Calculations on polar orthorhombic (Pca21) Hf0.5Zr0.5O2 with Tm on 6.25% of the cation sites and compensating vacancies on 1.56% of the O sites (stress-free, one quasi-random Hf15Zr15Tm2O63 cell, single domain, axis 1 the long one and 3 along the polarization as counted from fluorite) with DFT (PBEsol) (remark: not checked against measurements) yield a stiffness tensor element c11 of 363 GPa, a stiffness tensor element c22 of 373 GPa, a stiffness tensor element c33 of 369 GPa, a stiffness tensor element c23 of 127 GPa, a stiffness tensor element c13 of 117 GPa and a stiffness tensor element c12 of 148 GPa.
Calculations on the reaction O-H* + Zr(NEtMe)4 → O-Zr(NEtMe)3* + HNEtMe (first ligand exchange) on amorphous InGaZnO4 with a surface OH density of 6.9 nm⁻² (cell area 1.16 nm²) with r2SCAN+rVV10 (remark: one patch of a glass that a learned potential made; the path is probably at a poor site) yield a ΔZPVE from isolated reactants to isolated products of 0.03 eV.
Calculations on a Tc dopant on a Zr site in monoclinic zirconium(IV) oxide (P2_1/c) (total magnetization (μB): 2 for q = -1, 1 for q = -2) with HSE06 + one-dimensional multiphonon theory (remark: the spin is unsure; such values missed their lab check badly, and real capture can be far faster) yield a direct non-radiative multiphonon capture cross-section for electrons at room temperature, defect initially in charge state -1 of 3.1e-17 cm², a direct non-radiative multiphonon capture cross-section for electrons at 150 K, defect initially in charge state -1 of 9.1e-18 cm², a direct non-radiative multiphonon capture cross-section for electrons at 450 K, defect initially in charge state -1 of 5.1e-17 cm², a direct multiphonon electron capture coefficient at room temperature for the defect in charge state -1 of 2.1e-10 cm³/s and a thermal activation energy of σ_n near 300 K, electron capture at q = -1 of 0.04 eV.
With RPBE on r2SCAN geometries, we obtain for a Mg dopant on a Mo site in molybdenum hemicarbide (Pbcn) (Δμ_i ≤ 0 and vacancy E_f ≥ 0 as the only bounds on the rich limits, no limits from other compounds) (remark: not checked against measurements) a Mg impurity formation energy in the Mo-rich limit, referenced to bulk Mg of 0.75 eV and a Mg impurity formation energy in the C-rich limit, referenced to bulk Mg of 0.48 eV.
With RPBE, we obtain for interfacial Sn at coincident Cu(111)/Mo(110) (one impurity atom per 1.11 nm², near-coincidence match of 10:8 surface cells, in-plane rotation 5.3°, misfit accommodated by straining the molybdenum 0.3% and -1.7%) (remark: the same calculation in r2SCAN missed its lab check; an idealized interface, with no sites tried inside the Mo; the conductor would break within itself first) a ΔW_sep per solute atom (Rice-Wang), solute on the Mo fracture surface, negative for embrittlement of -1.03 eV.
With r2SCAN+rVV10 with HSE06 band edges + a hydrogenic model with r2SCAN's band mass, we obtain for a Li dopant on a Sb site in BiSbTe3 (P2/m) (alloy with ordered site occupancies) (remark: an unsure finite-size correction; spin-orbit coupling matters here, and is left out; this method missed its lab check) a charge-state transition level (0/-1) referenced to the VBM of 0.00 eV, a charge-state transition level (0/-1) under the CBM of 0.60 eV, a charge-state transition level (-1/-2) referenced to the VBM of 0.00 eV and a charge-state transition level (-1/-2) under the CBM of 0.60 eV.
Calculations on the Ti_Ni substitution at the CSL Σ5 (210)[001] symmetric tilt boundary in CaF2-structured NiSi2 (one solute per 1.30 nm² of boundary area) with DFT (PBEsol) (remark: not checked against measurements) yield a segregation energy from its most stable form, off the lattice sites beside an empty Ni site, in bulk NiSi2 (negative if bound) (most stable site) of -1.61 eV.
Calculations on a gain peak (mostly the wag of CH2 bonded to two C) in the infrared difference spectrum (after less before, reacting groups only, field normal to the surface, 20 cm-1 line width) of the step O-H* + Ru(EtCp)2 → O-Ru(EtCp)* + EtCpH on OH-terminated α-Al2O3(0001) with 15.3 bridging OH nm⁻² (1.4 nm² surface cell) with r2SCAN+rVV10 (remark: such values missed their lab check in r2SCAN+rVV10; the product may have lower forms) yield a band position (harmonic approximation) of 1329 cm^-1.
Calculations on a bilayer of GaSe-type GaInSe2 (Se-Ga-In-Se from the bottom) on ZrSe2 sliding from AbC AccA to AbC BaaB stacking (bottom-up stacking notation, uppercase anions, strained into a commensurate 1×1 cell) with r2SCAN+rVV10 (remark: not checked against measurements) yield a unit cell length a of 3.832 Å, a ZrSe2 layer biaxial strain of 1.07 %, a biaxial strain of the GaSe-type GaInSe2 (Se-Ga-In-Se from the bottom) layer of -1.04 %, a magnitude of the electrostatic potential step across a lone GaSe-type GaInSe2 layer on this lattice of 0.293 V, a change in the electrostatic potential step (top vacuum minus bottom vacuum) of -79.2 mV and a switchable P_2D (half the absolute change in vertical dipole per area) of 0.351 pC/m.
Calculations on a C atom (bonded to N and 2 C; C-N 1.36 Å, C-C 1.40 to 1.41 Å) of intact adsorbed benzotriazole on bare anatase TiO2(101) (coverage 0.86 per nm²) with r2SCAN ΔSCF on r2SCAN+rVV10 geometries (remark: not checked against measurements) yield a core-level C 1s binding-energy shift (relative to C bonded to N and 2 C in gaseous benzotriazole, 1.38, 1.40 and 1.41 Å from its heavy neighbours) of -0.15 eV, an initial-state part of the C 1s shift (relative to C bonded to N and 2 C in gaseous benzotriazole, 1.38, 1.40 and 1.41 Å from its heavy neighbours) of 0.90 eV and a final-state (screening) part of the C 1s shift (relative to C bonded to N and 2 C in gaseous benzotriazole, 1.38, 1.40 and 1.41 Å from its heavy neighbours) of -1.05 eV.
Calculations on a Si dopant on an Al site paired with a Hf dopant on an Al site in aluminium nitride (charge 0, atom: N with 1 Si at 1.83 Å, 2 Al at 1.85 to 1.87 Å and 1 Hf at 2.10 Å, 1.8 Å from the defect) with PBEsol ΔSCF on r2SCAN geometries (remark: such values missed their lab check) yield a change in nitrogen 1s binding energy from its perfect-crystal value of -0.19 eV.
With r2SCAN meta-GGA, we obtain for a Ga atom (bonded to 4 O; 3.23 Å from the defect) at interstitial H (charge +1; as a hydroxyl; nearest metals Zn at 2.4 Å, Ga at 2.5 Å, Zn at 2.6 Å, Zn at 2.6 Å and Zn at 2.8 Å) in amorphous oxide of Ga and Zn in the atomic ratio 1:5 (remark: such values missed their lab check; a learned potential made the glass; includes a lasting rearrangement of the glass) a ⁷¹Ga NMR quadrupolar coupling parameter C_Q of -4.6 MHz and an EFG asymmetry parameter η of 0.09.
With r2SCAN+rVV10//rev-vdW-DF2, we obtain for Al(N(CH3)2)I2 adsorbed on Al/Cu-terminated θ-CuAl2(101) (remark: the same calculation in rev-vdW-DF2 missed its lab check on binding energies) a harmonic-oscillator adsorption free energy at 10 Pa, 200 °C of -1.11 eV, a harmonic-oscillator adsorption free energy at 10 Pa, 300 °C of -0.81 eV and a harmonic-oscillator adsorption free energy at 10 Pa, 400 °C of -0.52 eV.
With BEEF-vdW on rescaled rev-vdW-DF2 geometries, we obtain for inward hopping of S atoms at the Al3Sc(111) surface with Al/Sc termination (S areal density 1.1 nm⁻², from the energetically preferred site in the top 2.15 Å to that 2.15–4.3 Å below the surface) (remark: not checked against measurements; metastable, as a structure with a displaced host atom lies over 1 eV lower; the saddle leads to a state with a displaced host atom; not the effective barrier, as the route passes a lower minimum that would trap the atom) an E_TS − E_IS without zero-point energy of 1.25 eV.
Calculations on planar-constrained hexagonal h-GaN with 16.7% of the cations replaced by In (epitaxially strained to the (0001) plane of the wurtzite phase at +3% biaxial strain, single Ga40In8N48 SQS) with r2SCAN+rVV10 (remark: not checked against measurements) yield a total energy relative to the wurtzite-structure film of 412.2 meV per formula unit.
With HSE06 on r2SCAN geometries, we obtain for an In atom (bonded to 6 O; 3.59 Å from the defect) at an O vacancy holding one H (charge +1; as H on metal; the missing O was bonded to 2 In and 1 Ga; nearest metals Ga at 1.8 Å, In at 2.2 Å, In at 2.3 Å, In at 3.6 Å and Ga at 3.7 Å) in amorphous In-Ga-Zn oxide (In:Ga:Zn = 3:2:1) (remark: such values missed their lab check, which had only other elements; a learned potential made the glass) a ¹¹⁵In quadrupole coupling C_Q (eQV_zz/h) of -221 MHz.
With detailed balance with unit sticking on optB88-vdW//rev-vdW-DF2, we obtain for CH3Br/C54-TiSi2(131) (Si/Ti-terminated, axis convention a < b < c) (remark: the same calculation in rev-vdW-DF2 missed its lab check on binding energies) a log10 of the rate constant for desorption in s⁻¹ at 200 °C of 4.9, a log10 of the rate constant for desorption in s⁻¹ at 300 °C of 6.6 and a log10 of the rate constant for desorption in s⁻¹ at 400 °C of 7.8.
With PBE0-D3(BJ) on r2SCAN+rVV10 geometries, we obtain for the reaction Si-O + HCl → Si-Cl + H-O of one molecule with one Si-O bond in Al2SiO5 in the amorphous state (local environment of one typical 1.59 Å bond: 4 O around the attacked Si, 1 Si and 1 Al around the departing O, with a 143° bond angle at the latter) (remark: a learned potential made the glass) a computed E_LUMO − E_HOMO at Γ for the starting cell without the molecule of 6.47 eV.
With r2SCAN meta-GGA, we obtain for an extra N atom in amorphous Ru72B28 (in one cell, at the highest saddle of the easiest endless path, with nearby atoms B 1.57, Ru 2.01, Ru 2.01, Ru 2.02, Ru 2.04, Ru 2.49 Å away, without zero-point energy) (remark: not checked against measurements; an unconverged hop may be higher; for H in metallic glasses such barriers are mostly above the measured ones; a learned potential made the glass) a permeation activation energy E_P per atom with respect to N2 gas of 1.86 eV.
With DFT (PBEsol), we obtain for the band of the C-H stretch of CH3 bonded to N (the lower in wavenumber of 2 such; one mode per cell) at the reacting site after the step SiMe3(NMe2) → SiMe3* + NMe2* on bare Mo(110) (1.1 nm² cell) (remark: such values missed their lab check in r2SCAN+rVV10; the product may have lower forms) a band position (harmonic approximation) of 2746 cm^-1.
Calculations on the reaction HCl* → Cl* + H* on Si-terminated Mo3Si(110) precovered with 11.8 O per nm² (1.35 nm² cell) with RPBE//rev-vdW-DF2 (remark: the layer has a lower arrangement that the search missed; the surface itself rearranges; the clean surface's value is doubtful) yield a ΔE_a,app (covered − clean), with gas-phase reference states of 0.60 eV.
With HSE06 hybrid DFT, we obtain for a vacancy on the Ga sublattice paired with a S dopant on a P site in gallium monophosphide (charge -1, spin 1/2, about Cs symmetry, nucleus: P with 4 Ga at 2.36 to 2.38 Å, 3.97 Å from the atom with the most spin, mean of 2 alike) (remark: the isotropic part lacks core polarization) an isotropic ³¹P hyperfine coupling constant of 13.7 MHz and a dipolar ³¹P hyperfine coupling T (A∥ = A_iso + 2T) of 8.40 MHz.
With HSE06 on r2SCAN geometries, we obtain for an O atom (bonded to 2 Ga and 2 Zn; 2.82 Å from the defect) at an O vacancy with one H 3.1 Å away (charge -1; as H on metal; the missing O was bonded to 1 Ga and 2 Zn; the metals nearest to the vacant site are Zn at 1.6 Å, Ga at 1.6 Å, Zn at 2.2 Å, Zn at 2.6 Å and In at 3.3 Å) in a-In–Ga–Zn–O with cation ratio In:Ga:Zn = 2:1:1 (remark: such values missed their lab check; a learned potential made the glass; the structure isn't a minimum in HSE06; it may ionize in a larger cell; metals trap two of the electrons, and in HSE06 such forms are almost never as stable as charge +1) a ¹⁷O quadrupolar coupling constant C_Q of 2.10 MHz.
With B3LYP-D4/C-PCM, we obtain for the second intermediate of Si–Si bond scission in SiH(SiH3)2–SiH3 (Si cluster model) by aqueous OH⁻ (2 further explicit waters, etchant at 1 mol/L, associative path; at this point: with the bond broken and a new group on the center) a Si–Si(leaving group) distance of 4.107 Å, a Si–O bond distance (new bond) of 1.668 Å and an angle subtended at the central atom by the added group and the leaving group of 47 degrees.